| compound | space group | functional | B_0 [GPa] |
|---|---|---|---|
| AgMgSn₂Sr | #119 | AM05 | 51 |